Simulation summary

According to r2SCAN+rVV10, EtSH adsorbed on bare tetragonal SrTiO3(001), TiO2-ended (coverage 0.83 per nm², intact) (remark: the real surface's reconstruction is left out) has a shortest bond length between an S atom of the adsorbate and an Ti atom of the surface of 2.66 Å and a largest adsorption-induced change in S-C bond length of 0.012 Å.